Calculated properties

## 3R-WS₂ in R3m, No. 160, atomically thin sheet, number of layers: 1
PET-MAD-S 1.6+D3(BJ) (machine-learned potential) results
formation energy: -0.92 eV/atom